{"formula": "noncrystalline SiO₂ surface with 4.1 OH per 100 Å²", "case": "etch step (*O)2SiF2 + H(g) → (*O)SiHF2 + *O• (H• breaking the Si-O back bond, from the Si side; once the site has reacted with 1 HF), cleaving the 1.61 Å bond of one Si at the site, initially bound to F (1.57, 1.58 Å) and O (1.60, 1.61 Å), 1.45 nm² slab cell", "xc": "rev-vdW-DF2//r²SCAN+rVV10", "remark": "not checked against measurements; one patch of a glass that a learned potential made; one site of one small amorphous model; the surface is metastable, as it has a lower form", "energy change on adsorption of the intact reactant (negative if bound) [eV]": -0.11, "reaction energy from separated reactants to product at the most favorable site found [eV]": 1.38}
{"formula": "mono-H-terminated Ge(110), one H per top-layer Ge", "case": "etch step Cl2(g) → Cl (on a further H) + Cl (on the site's own Ge and its neighbour Ge), with the surface's Ge-Ge (the named bond) and Ge-Ge and Ge-H parted, which frees HCl (the first reaction of Cl2 near the Ge-Ge back bond of (*Ge)(*GeH)GeCl2; once the site has reacted with 1 HCl), periodic surface cell, 1.36 nm² in area", "xc": "r²SCAN+rVV10", "remark": "not checked against measurements", "energy of adsorption before the reaction step (negative if bound) [eV]": -0.30, "reaction energy with the separated reactants as the zero of energy [eV]": -1.32}